Calculated properties

Formula; Symmetry; Case; Theory; Remark; Result; experiment
InGa4Sb5; Cm; Al substituting for Ga (site 2 of 4), sublattice concentration 1/12; PBEsol; -; "lattice constant a 14.53 Å; lattice constant b 4.377 Å; lattice constant c 10.74 Å; mean distance from the doped site to its 4 nearest neighbours 2.671 Å; change in volume per atom 0.157 %"; -
AlCu; R-3m; -; r2SCAN+D3(BJ); doubtful: it includes the strain energy of another functional's geometry; energy of formation -0.1 eV per atom; AlCu (C2/m): formation enthalpy -9.8 kcal/mol (298 K)
TiMoGe2Si2; C2; -; PBE; -; density of states within about 0.2 eV of the Fermi level 0.459 states/eV per atom; -
In2GaP3; I-4m2; (100) surface plane, slab thickness = 4.0 Å; PBEsol+D3(BJ); -; electron affinity 3.6 eV; -
Rb4SrMgZn2F12; I4/mmm; -; PBE+D4; doubtful; hole mass (harmonic mean over directions) 1.423 m_e; -
CuPt-ordered InAlP2; R3m; (11-20) surface plane, slab thickness = 8.0 Å; PBE0@PBE; -; electron affinity 3.5 eV; -
CaMg2Bi2; P-3m1; (11-20) surface plane, slab thickness = 4.7 Å; HSE06@PBE; -; electron affinity 3.1 eV; -
WGeSi; I4mm; neutral Si monovacancy, supercell size: 27 atoms, reference: pure elements; PET-OMat-S (machine-learned potential); -; defect formation energy 1.6 eV; -
InGaPAs; Pm; (010) surface, 10.2 Å film; PET-OMat-S (machine-learned potential); -; surface energy 0.5 J/m²; -
In2PSb; R3m; (11-20) surface, 8.8 Å film; PET-OMAD-S (machine-learned potential); -; surface energy 0.4 J/m²; -
Sb8S6TeSe5; Pm; -; PBE+D3(BJ); -; energy of formation -0.3 eV per atom; -
HfSSe; P-3m1; neutral S monovacancy, 24 atoms/cell; PBE+D3(BJ); doubtful: the cell isn't fully relaxed; "net spin moment of the cell 1.55 μB; largest spin moment on one atom 0.218 μB"; -